DFT results

At the harmonic transition-state theory on rev-vdW-DF2 level, the reaction Ir(cod)(Cp)* → Ir(cod)* + (Cp)* on Ir(211) precovered with 7.7 O per nm² (1.82 nm² cell, cod: 1,5-cyclooctadiene) (remark: this method missed its lab check on clean surfaces' barriers; any barrier to entering the layer is left out; DFT didn't follow the whole path; may be too fast, as any rise to the separated fragments isn't counted) shows a log10 of the reactive sticking coefficient at 300 °C, neglecting site blocking by the layer of 0.0. According to rev-vdW-DF2, BH$_3$ on I/Mo(110) at an I precoverage of 6.2 atoms/nm² (1.12 nm² surface supercell) (remark: this method missed its lab check on clean surfaces) has an adsorption energy ΔE$_{ads}$ (exothermic negative) of -2.00 eV and a ΔΔE_ads vs. clean surface (positive = weaker binding) of 0.97 eV. At the r²SCAN+rVV10 with PBEsol's Born charges and ε∞ level, BaTiO$_3$ perovskite (1 Ga replacing Ti, 1 H interstitial, 8-f.u. cell) (lowest-energy configuration found, zero stress, space group P1, pseudocubic axes a ≤ b ≤ c, single-domain response at 0 K and constant strain) (remark: this method missed its lab check; the cell is polar, so this may be a frozen ferroelectric's response) shows a directionally averaged static relative permittivity ε$_r$ of 83.1, a static dielectric constant along a of 176, a b-axis static k value of 41.1 and a static k value in the c direction of 32.5. At the HISS level, a Si dangling bond with three C neighbors and an added O atom near the polar 4H-SiC/SiO$_2$ interface in model 3 (0.7 Å from the SiO$_2$/4H-SiC(0001) Si-face interface (interface 1), on the 4H-SiC side) (remark: one site in one model; the site was built around H, so may be tight; a lower structure may be missing; not checked against measurements) shows a reaction energy ΔE for passivation with O$_2$ molecules as the atom reservoir (ΔE < 0 if exothermic, E$_F$ at midgap in 4H-SiC) of -2.83 eV and a passivation reaction energy (negative if exothermic) from H2O, releasing H2 (Fermi level at mid-gap of 4H-SiC) of -0.07 eV.